amorphous In-Ga-Zn oxide (In:Ga:Zn = 2:1:1), In atom (bonded to 6 O; 3.76 Å from the defect) at an O vacancy holding one H (charge +1; as H on metal; the missing O was bonded to 1 In, 1 Ga and 1 Zn; nearest metals Zn at 1.7 Å, In at 2.1 Å, Ga at 2.5 Å, Ga at 3.0 Å and Zn at 3.6 Å) | r²SCAN (remark: such values missed their lab check, which had only other elements; a learned potential made the glass; includes a lasting rearrangement of the glass) | ¹¹⁵In NMR quadrupolar coupling parameter C_Q -204 MHz | EFG asymmetry parameter η 0.51
amorphous InGaZnO4, In atom (bonded to 5 O; 2.62 Å from the defect) at an O vacancy holding two H (charge 0; as two H on metals; the missing O was bonded to 3 In and 1 Zn; nearest metals In at 1.8 Å, Zn at 2.0 Å, In at 2.2 Å, In at 2.6 Å and Ga at 3.5 Å) | LAK on r2SCAN geometries (remark: such values missed their lab check, which had only other elements; a learned potential made the glass; includes a lasting rearrangement of the glass) | ¹¹⁵In NMR quadrupolar coupling parameter C_Q -230 MHz
amorphous In-Ga-Zn oxide (In:Ga:Zn = 10:1:1), In atom (bonded to 5 O; to 6 O without the defect; 2.36 Å from the defect) at an O vacancy holding one H (charge +1; as H on metal; the missing O was bonded to 3 In; nearest metals In at 2.1 Å, In at 2.3 Å, In at 2.4 Å, In at 2.9 Å and Zn at 3.2 Å) | LAK on r2SCAN geometries (remark: such values missed their lab check, which had only other elements; a learned potential made the glass) | ¹¹⁵In NMR quadrupolar coupling parameter C_Q -211 MHz
In2O3 in the amorphous state, In atom (bonded to 6 O at 2.14 to 2.30 Å), pristine, quenched model 2 | r²SCAN (remark: such values missed their lab check, which had only other elements; a learned potential made the glass) | ¹¹⁵In NMR quadrupolar coupling parameter C_Q -143 MHz | EFG asymmetry parameter η 0.78
In-Ga-Zn oxide (amorphous, 1:3:2 metal atomic ratio), In atom (bonded to 5 O; 2.92 Å from the defect) at an O vacancy (charge +2; the missing O was bonded to 1 In, 1 Ga and 1 Zn; nearest metals Zn at 2.4 Å, In at 2.9 Å, Ga at 3.2 Å, Ga at 3.3 Å and Ga at 3.4 Å) | LAK on r2SCAN geometries (remark: such values missed their lab check, which had only other elements; a learned potential made the glass) | ¹¹⁵In NMR quadrupolar coupling parameter C_Q 441 MHz
amorphous In-Ga-O with In:Ga = 3:1, In atom (bonded to 5 O at 2.07 to 2.23 Å), pristine, quenched model 4 | r²SCAN (remark: such values missed their lab check, which had only other elements; a learned potential made the glass) | ¹¹⁵In NMR quadrupolar coupling parameter C_Q 133 MHz | EFG asymmetry parameter η 0.71
amorphous In-Ga-Zn oxide (In:Ga:Zn = 4:1:1), In atom (bonded to 6 O at 2.08 to 2.46 Å), defect-free, quenched sample 3 | r2SCAN with semicore states (remark: such values missed their lab check, which had only other elements; a learned potential made the glass) | ¹¹⁵In NMR quadrupolar coupling parameter C_Q -131 MHz